KIn₂Ga (space group F-43m) was studied in PW91 (remark: doubtful: it includes the strain energy of another functional's geometry), where its energy of mixing from KIn3 and KGa3 in the Fm-3m structure equals -5.170 meV/atom.